Calculated properties

## Ca2Pd2Zn [Immm]
DFT-PBEsol results
remark: without LO-TO splitting
highest-frequency Γ mode without LO–TO splitting: 212 cm⁻¹

## La2WO6 [Pmn21]
DFT-r2SCAN results
remark: without LO-TO splitting
highest-frequency Γ mode without LO–TO splitting: 888 cm⁻¹